Computed values

Compound; Space group; Case; Method; Remark; ΔE_sub [eV]
InGaAlSb₃; P3m1; cadmium-on-indium substitution (Cd_In), (0001) biaxial strain ε_∥ = +1% (ordered-cell indexing), 1 of 4 sublattice sites; DFT (PBE); -; 0.43
HfSnS₂Se₂; P3m1; nitrogen-on-sulfur substitution (N_S) (next to 3 Hf), 1 out of 8; r2SCAN+rVV10; doubtful: it includes the strain energy of another functional's geometry; 1.76